Calculated properties

We ran r²SCAN+rVV10 on a 2D sheet of claudetite I (arsenic(III) oxide) (1-layer) and found that its electron affinity is 1.71 eV. When InAlPAs (P3m1) is calculated with GFN1-xTB (tight binding), the volume is 23.6 Å³/atom.